Computed values

r2SCAN+D3(BJ) predicts that In4TeSe2S in Cm (-3% biaxial strain in the (100) plane) has an a of 17.66 angstrom, a lattice parameter b of 3.941 angstrom, a lattice parameter c of 6.810 angstrom, a ρ of 5.502 g/cm³, a mean NN distance of 2.602 angstrom and a min. Se–1NN distance of 2.606 angstrom. r2SCAN-L gives AgTi5 in P-6m2 a cell volume per atom of 17 A^3/atom. hybrid DFT (HSE06) predicts that MnFeB2 in Amm2 has a theoretical bandgap energy of 0.0 eV. BEEF-vdW predicts that chalcopyrite zinc silicon nitride has a harmonic average of the effective mass of holes over crystal directions of 1.213 m_0, an isotropic shear modulus μ (Hill approximation) of 119.3 GPa, a VRH Young's modulus of 296.8 GPa, a C11 of 300.4 GPa and a C12 of 127.2 GPa. r2SCAN+D3(BJ) gives Lu2TiNbGe2 (lutetium titanium niobium germanide) in P-4m2, #115 a formation energy per atom of -0.8 eV per atom. DFT (r2SCAN) predicts that FeCu4S4 (iron copper sulfide) in I-42m, #121 (+1% axial strain in the [001] direction) has a cell volume per atom of 17 A^3/atom. DFT-LDA predicts that Mn2OSe in I-42d (remark: not the ground state; doubtful: it includes the strain energy of another functional's geometry) has a formation energy per atom of -0.4 eV per atom. r2SCANh gives ordered Cd0.5Zn0.5O in P-4m2, #115 (at the lattice parameters of MgZnO2) a theoretical bandgap energy of 1.3 eV. rigid-ion Morse (force field) gives BaSrGe2O6 in Fm-3m a cell volume per atom of 12 A^3/atom. DFT-LDA gives Sn2PbSi (tin lead silicide) in C2, #5 (remark: without LO-TO splitting) a highest phonon wavenumber at q = 0 (without LO–TO splitting) of 411 cm^-1. DFT (PBEsol) predicts that ordered Hg0.5Mg0.5Se in Pmc2_1, #26 (+3.6% equibiaxial strain in (001)) (remark: without LO-TO splitting) has a highest phonon wavenumber at q = 0 (without LO–TO splitting) of 256 cm^-1. hybrid DFT (HSE06) gives YScSe2 (yttrium scandium selenide) in Cm, #8 a theoretical bandgap energy of 0.0 eV. CAM-B3LYP gives Ag2ZnSnS4 (silver zinc tin sulfide) in I-42m, #121 a lowest ω_opt(Γ) (< 0 if imaginary) of 54.67 cm^-1. sX-LDA predicts that BaCu2O2 (barium copper oxide) in I4_1/amd, #141 (shear strain of +1.5% between the [100] and [001] directions) has a theoretical bandgap energy of 3.0 eV. OFR2 gives La3Ni2Au2 in C2/m a density of states N(E) averaged over approximately E_F ± 0.4 eV of 0.743 states/eV per atom. DFT-LDA predicts that Se3 Te1 Ti1 Zr1 in P3m1, #156 has a theoretical bandgap energy of 0.0 eV.